- methane (CH$_{4}$) (space group I-43m), pressurized to 1.5 GPa: DFT (LDA) (remark: without LO-TO splitting) highest Γ-point phonon frequency 3059 cm^-1
- Pb2SnCd2Se5 (space group I4mm): PET-OMat-S (machine-learned potential) (remark: without LO-TO splitting) highest Γ-point phonon frequency 170 cm^-1
- Zr$_{5}$Ni$_{2}$Rh (space group P-4m2): SevenNet-0 (machine-learned potential) (remark: without LO-TO splitting) highest Γ-point phonon frequency 233 cm^-1
- BaHfSb$_{2}$O$_{8}$ (space group P-3m1): MACE-MPA-0+D3(BJ) (machine-learned potential) (remark: without LO-TO splitting) highest Γ-point phonon frequency 900 cm^-1
- In$_{4}$AlP$_{3}$As$_{2}$ (space group Imm2): DFT-PBEsol (remark: without LO-TO splitting) highest Γ-point phonon frequency 405 cm^-1
- CuMnZrS$_{4}$ (space group Imma): PET-OMat-S (machine-learned potential) (remark: without LO-TO splitting) highest Γ-point phonon frequency 366 cm^-1
- NbPt (space group R-3m): DFT-PBEsol (remark: without LO-TO splitting) highest Γ-point phonon frequency 181 cm^-1
- SrCa$_{5}$Se$_{6}$ (space group C2/m): PET-OMat-S (machine-learned potential) (remark: without LO-TO splitting) highest Γ-point phonon frequency 235 cm^-1
- Rh2NiCuAl4 (space group Amm2): PET-OMat-S (machine-learned potential) (remark: without LO-TO splitting) highest Γ-point phonon frequency 359 cm^-1
- CaAg$_{6}$Sn$_{2}$ (space group P4/mmm): SevenNet-l3i5 (machine-learned potential) (remark: doubtful: it relaxed to a cell whose proportions differ from the given one's by over 8%; without LO-TO splitting) highest Γ-point phonon frequency 144 cm^-1
- CaRhCoP$_{2}$ (space group I-4m2): PET-OMat-S (machine-learned potential) (remark: without LO-TO splitting) highest Γ-point phonon frequency 351 cm^-1
- perovskite YGaO3 (space group Pnma): MACE-MPA-0+D3(BJ) (machine-learned potential) (remark: without LO-TO splitting) highest Γ-point phonon frequency 657 cm^-1